amorphous InGaZnO4 with a low mass density of 5.24 g cm⁻³, O atom (bonded to 2 In and 2 Zn at 2.01 to 2.25 Å), defect-free, quenched sample 1; HSE06 on r2SCAN geometries (remark: such values missed their lab check; a learned potential made the glass); C_Q (e²qQ/h) of ¹⁷O: -3.41 MHz
Ti5Si3 in P63/mcm, Al on Ti's site, the lowest of the inequivalent sites, rich limits set by the pure elements or spontaneous vacancies, ignoring other compounds; optB86b-vdW on r2SCAN geometries (remark: not checked against measurements); Al impurity formation energy in the Ti-rich limit, referenced to bulk Al: 1.20 eV; Al impurity formation energy in the Si-rich limit, referenced to bulk Al: -0.04 eV
gaseous HfCpF3, name: (cyclopentadienyl)trifluorohafnium; ωB97M-V//ωB97X-D3(BJ) (remark: not checked against measurements; the ion is at best metastable; a dipole-bound anion wouldn't show in this basis); adiabatic electron affinity (EA_a): -0.15 eV
ZrO2:(Al,F) in the polar Pca2₁ phase, 3.12% cation-site Al and 1.56% anion-site F, stress-free, one quasi-random Zr31AlO63F cell; GGA-PBEsol (remark: not checked against measurements); average high-frequency dielectric constant ε∞: 5.42
bis(hexafluoroacetylacetonato)palladium adsorbed on α-cristobalite SiO2(101) with 4.9 single silanols per nm², coverage 0.61 per nm², intact; RPBE-D3//r2SCAN+rVV10 (remark: the same calculation in r2SCAN+rVV10 missed its lab check); adsorption energy, defined as E(adsorbate/surface) − E(surface) − E(free adsorbate): -0.82 eV
4H-SiC in P63mc, vacancy-assisted diffusion of substitutional selenium on silicon sites, path: the lowest for long-range travel within one plane, charge -2; r2SCAN meta-GGA (remark: a rival form or path lies close; not checked against measurements); diffusion barrier at -1.5% volume change under isotropic (hydrostatic) strain: 5.215 eV; diffusion barrier at +1.5% volume change under isotropic (hydrostatic) strain: 5.086 eV; diffusion barrier at -2% equibiaxial strain in the (001) plane: 5.344 eV; diffusion barrier at +2% equibiaxial strain in the (001) plane: 4.976 eV; migration energy at -1% strain under uniaxial stress along [100], most favorable orientation: 5.128 eV; migration energy at +1% strain under uniaxial stress along [100], most favorable orientation: 5.123 eV
a free-standing (110) film of 6 cation layers cut from tetragonal (P42/nmc) ZrO2, indexed on a 3.6 × 3.6 × 5.2 Å cell, with 1 × (O added as a peroxide) on each face per 26 Å² cell; r2SCAN+rVV10 (remark: the same calculation in HSE06 missed its lab check; it may have no barrier to the lower form; only metastable; the k-mesh can miss a band edge); ionization energy (IE) from the bulk VBM to the mean vacuum level of the two faces: 8.09 eV
Sc-doped m-ZrO2 (P21/c), 12.5 cat% Sc, with 3.12% compensating O vacancies, stress-free, one quasi-random Zr28Sc4O62 cell; DFT-LDA (remark: not checked against measurements); average high-frequency dielectric constant ε∞: 5.17
monoclinic HfO2 in P21/c, chromium substitutional on hafnium, charge -1, spin 3/2, about C1 symmetry, nucleus: O with 3 Hf at 2.07 to 2.12 Å, 2.75 Å from the atom with the most spin; HSE06 hybrid DFT; ¹⁷O HFC principal value Aii (lowest in magnitude): -2.05 MHz; principal component of A(¹⁷O) with the second-largest magnitude: -2.12 MHz; ¹⁷O HFC principal value Aii (greatest in magnitude): -5.34 MHz; core correction A1c to the ¹⁷O Fermi-contact hyperfine coupling: 0.50 MHz
an isolated pair of neutral Tc and Hf atoms, lowest electronic state found, relative to the separate atoms; scalar-relativistic r2SCAN (remark: not checked against measurements); pair interaction energy at an interatomic distance of 0.8 Å: 598.7 eV; pair interaction energy at an interatomic distance of 0.9 Å: 350.4 eV; pair interaction energy at an interatomic distance of 1 Å: 206.4 eV
transfer of CH2CHCHCH2 from adsorbed Ir(CH2CHCHCH2) to the Ir(111) surface, leaving an Ir adatom; harmonic transition-state theory on rev-vdW-DF2 (remark: this method missed its lab check on barriers); log10 k_fwd (s⁻¹) at 200 °C: 0.6; log10 k_fwd (s⁻¹) at 300 °C: 2.4; log10 k_fwd (s⁻¹) at 400 °C: 3.7; log10 of the reverse rate coefficient in s⁻¹ per surface site at 300 °C, for unit coverages of the reacting species: 7.4
aqueous cleavage of the Si-O bond of SiF3-OPO(OH)2 (a cluster model of phosphosilicate glass) by F⁻, 3 further explicit waters, etchant at 1 mol/L, associative path; LC-ωPBE-D3(BJ)/SMD//B3LYP-D4 (remark: this method missed its lab check); Gibbs energy of the fourth transition state relative to the separated reactants (Si-O breaks and 2 H transfers, 25 °C): -52.0 kJ/mol; Gibbs free energy of the product complex relative to the separated reactants at 25 °C: -79.5 kJ mol⁻¹
gaseous Al(tBu)Cl2⁺, doublet, cation of: (tert-butyl)dichloroaluminium; ωB97X-D3(BJ); E_ZPE: 3.336 eV
gas-phase dissociative ionization e⁻ + Co(EtCp)2 → Co(EtCp)⁺ + EtCp + 2 e⁻; B2GP-PLYP-D3(BJ)//ωB97X-D3(BJ) (remark: not checked against measurements); thermochemical reaction threshold ΔE(0 K): 10.68 eV
cubic Sc2O3 in Ia-3, aluminum interstitial defect; r2SCAN with HSE06 band edges (remark: a lower state may be missing); zero-phonon transition energy for hole capture by the q = 0 defect: 4.55 eV; lattice relaxation energy for hole capture by the 0 charge state: 0.86 eV; average phonon energy ⟨ħω⟩ for hole trapping at a defect of charge 0: 63 meV; lower bound on the Huang–Rhys factor S for hole capture in charge state 0: 13.6; classical NMP hole-capture barrier (initial charge state 0): 3.98 eV; 300 K emission peak width (FWHM) for capture of a VBM hole by the 0 charge state: 0.60 eV
Al substituting for W in amorphous W50Si20N30, mean over sites; PBEsol on r2SCAN geometries (remark: not checked against measurements; a learned potential made the glass; other atoms move most in some hops; sites were chosen for an easy hop of the host's atom); activation barrier for a jump into an adjacent vacant W site: 0.73 eV
aqueous conversion of [CoCl6]³⁻ (octahedral, singlet) to [CoCl6]³⁻ (octahedral, quintet); r2SCAN-D4/SMD//B3LYP-D4 with no outer waters (remark: not checked against measurements; a closed shell was kept, though an open one is lower); standard Gibbs energy change (ΔG°, 25 °C): -7.8 kJ mol⁻¹
the aqueous reaction HF + SiHF3 → SiF4 + H2, undissociated molecules at 1 mol/L in pure water, no explicit solvent; PBE0-D3(BJ)/SMD//B3LYP-D4 (remark: checked against only a few measurements; the continuum hydrates HF too weakly); reaction free energy at 25 °C: -89.9 kJ mol⁻¹
wurtzite ZnO in P63mc, Al on Zn's site, charge +1, no free-carrier scattering, 1e20 defects/cm³, 300 K, relaxation-time approximation; HSE06 (partly with r2SCAN force constants) + T-matrix and Boltzmann transport (remark: the same calculation in r2SCAN missed its lab check on dopants that give free carriers; the defect's scattering is probably a little low); frequency at which the cumulative κL reaches 50% of its total: 1.9 THz; phonon MFP at 50% thermal conductivity accumulation: 180 nm
HfSiO4 in I41/amd, nitrogen substitutional on oxygen neighboring a missing oxygen atom, charge +2, spin 1/2, about Cs symmetry, nucleus: Si with 3 O at 1.63 Å and 1 N at 1.77 Å, 1.77 Å from the atom with the most spin; PBEsol on HSE06 geometries (remark: the isotropic part lacks core polarization); isotropic hyperfine constant a(²⁹Si): 27.9 MHz; b(²⁹Si) (A∥ = a + 2b): 0.94 MHz
O-site vacancy in amorphous quaternary In–Ga–Zn–O, In:Ga:Zn = 1:4:1, 174-atom sample no. 3; r2SCAN meta-GGA (remark: a learned potential made the glass; not checked against measurements); percolation barrier for migration, referenced to the deepest site, charge +2: 1.53 eV
cyclo[C(CHCH3)CHCHCHCH] surface species on ruthenium (10-11); optB88-vdW//rev-vdW-DF2 (remark: the same calculation in rev-vdW-DF2 missed its lab check); energy of adsorption (negative = exothermic): -3.73 eV; E_form using CH4 gas and H2 gas as references: 4.49 eV
Cu substitutional at the W site of freestanding single-layer 2H-WS2; dielectric-dependent range-separated hybrid r2SCAN (remark: such values missed their lab check); donor level (1+/0) above Ev: 0.68 eV; donor level (1+/0) below Ec: 2.25 eV; defect level ε(+1/0) with respect to the vacuum level: -5.76 eV; acceptor level (0/1-) above Ev: 1.65 eV; acceptor level (0/1-) below Ec: 1.28 eV; defect level ε(0/-1) with respect to the vacuum level: -4.78 eV
ion-pair dissociation of gaseous XeF into Xe⁺ and F⁻ by electron impact; B2GP-PLYP-D3(BJ)//ωB97X-D3(BJ) (remark: not checked against measurements); thermochemical reaction threshold ΔE(0 K): 8.71 eV